[r2SCAN+rVV10] Ir(111)-(2×2) with 0.25 ML of O in fcc sites, surface Ir atom (bonded to 9 Ir, and to S of the adsorbate; 1.2 Å below the adsorbate-free surface's top heavy atom) beside intact adsorbed COS, coverage 0.98 per nm² (remark: at best metastable, as a reacted form is lower): shortest bond length Ir-Ir = 2.71 Å, longest bond length Ir-Ir = 2.77 Å, bond length Ir-S (to the adsorbate) = 2.29 Å